[r2SCAN+rVV10] C₃H₃N₇S₃ (space group No. 2) (remark: doubtful): electron effective mass m* = 1.33 m_0
[hybrid DFT (HSE06)] NbRuFeIn (space group F-43m): heat of formation = -0.01 eV per atom